First-principles data

ordered In<sub>0.2</sub>Al<sub>0.8</sub>As<sub>0.8</sub>Sb<sub>0.2</sub> [R3m] by DFT-HSE06 -> unit-cell edge length a 4.141 Å, cell length c 50.83 Å, calculated density 4.250 g/cc, mean nearest-neighbour distance 2.494 Å, min. As–1NN distance 2.446 Å, longest As–X distance (X = first-shell neighbor) 2.640 Å